First-principles data

At the PET-OMat-S (machine-learned potential) level, AlAs in Pa-3 shows a shear modulus (VRH average) of 36.93 GPa, a Young's modulus (Voigt–Reuss–Hill average) of 92.94 GPa, a stiffness matrix element C11 of 113.0 GPa, a stiffness matrix element C12 of 39.60 GPa, a stiffness matrix element C44 of 37.08 GPa and an isotropic Poisson ratio (VRH) of 0.258. Experiment gives AlAs (F-43m) a shear modulus of 42.4 GPa, a Young's modulus of 116 GPa and a Poisson's ratio of 0.27. At the PET-MAD-S 1.6+D3(BJ) (machine-learned potential) level, SiSSe in P3m1, trigonal shows a shear modulus (VRH average) of 32.26 GPa, a Young's modulus (Voigt–Reuss–Hill average) of 79.80 GPa, a stiffness matrix element C11 of 174.5 GPa, a stiffness matrix element C12 of 52.60 GPa, a stiffness matrix element C13 of 7.07 GPa and a stiffness matrix element C33 of 57.02 GPa. According to SevenNet-0 (machine-learned potential), cadmium manganite in I4₁/a, tetragonal (remark: not the ground state) has a shear modulus (VRH average) of 33.56 GPa, a Young's modulus (Voigt–Reuss–Hill average) of 92.83 GPa, a stiffness matrix element C11 of 181.5 GPa, a stiffness matrix element C12 of 91.24 GPa, a stiffness matrix element C13 of 122.2 GPa and a stiffness matrix element C33 of 155.6 GPa. At the PET-OMAD-S (machine-learned potential) level, Ga₄PAs₂Sb in Pmm2, orthorhombic shows a shear modulus (VRH average) of 35.66 GPa, a Young's modulus (Voigt–Reuss–Hill average) of 89.79 GPa, an isotropic Poisson ratio (VRH) of 0.259, a Vickers hardness (empirical model) of 5.385 GPa, a speed of sound (longitudinal, polycrystalline) of 4.600 km s⁻¹ and a polycrystalline transverse sound velocity of 2.623 km s⁻¹.